{"formula": "bare Ru(0001)", "case": "surface Ru atom (bonded to 9 Ru, and to O of the adsorbate; level with the adsorbate-free surface's top heavy atom; one of 2 alike) beside intact adsorbed HCHO, coverage 0.99 per nm²", "xc": "r²SCAN+rVV10", "shortest Ru-Ru bond distance [angstrom]": 2.59, "upper end of the Ru–Ru bond-length range [angstrom]": 2.76, "bond length between surface Ru and adsorbate O [angstrom]": 2.12}